DFT results

r2SCAN+rVV10 gives SiF4/C54-TiSi2(001), clean surface (non-dissociative adsorption, θ = 0.64 nm⁻²) (remark: not checked against measurements; the thin slab distorts; the surface is metastable, as it has a lower form; a bond of the surface opens) an E_ads (negative for stable adsorption) of -1.41 eV. RPA+rSE@PBEsol//r2SCAN+rVV10 gives GaMe3 adsorbed on amorphous Al2O3 with 7.2 OH per nm² (coverage 0.90 per nm², intact) (remark: not checked against measurements; one small patch, and a learned potential made the glass; the surface is metastable, as it has a lower form; a bond of the surface opens) an E_ads (negative for stable adsorption) of -1.29 eV. RPBE//rev-vdW-DF2 gives the HI/Mo(111) adsorption system (remark: the same calculation in rev-vdW-DF2 missed its lab check) an adsorption energy (negative values indicate binding) of -0.19 eV. RPBE-D3//r2SCAN+rVV10 gives TiCl4 adsorption on isolated single-layer h-BN without a substrate (non-dissociative adsorption, θ = 0.74 nm⁻²) (remark: not checked against measurements) an E_ads (negative for stable adsorption) of -0.38 eV.